First-principles data

BaScIr6Si4 (space group P6/mmm), at 12 GPa / DFT (r2SCAN) (remark: doubtful) / electronic density of states near the Fermi level (within about 0.4 eV): 0.303 states/eV per atom
TaSi3C2Ge2 (space group P3m1) / GFN1-xTB (tight binding) / average volume per atom: 15 Å³ per atom
CuCl2, 2D form, -3% uniaxial strain in its plane, at right angles to a shortest lattice vector / WC / maximum site-projected spin moment: 0.057 μ_B
Hf3Se2Te4 (space group P3m1) / PBE+D3(BJ) / electronic density of states near the Fermi level (within about 0.2 eV): 0.245 states/eV per atom